Calculated properties

Cd3Se2S [Cmc21] by r2SCAN -> formation energy -0.8 eV atom⁻¹
TaMo2B2 [#127] by r2SCAN -> formation energy -0.5 eV atom⁻¹
BaBi2O6 [#162] by r2SCAN -> formation energy -1.5 eV atom⁻¹
KHf4S8 [#166] by r2SCAN -> formation energy -1.8 eV atom⁻¹